Calculated properties

When AlInO3 [R32] ((10-10) biaxial strain, ε = -3.6%) is calculated with HSE06@PBE, the computed lowest direct band-gap energy E_dir is 4.381 eV.